Rb2TlFeO4 (space group I-4) / HSE06 (remark: not the ground state) / volume per atom 18.9 Å3/atom
Ga (010) surface (space group Cmcm), film thickness 8.0 Å / r2SCAN / electron work function 4.48 eV; vs experiment: Ga (Cmce): work function 4.2 eV (metallic)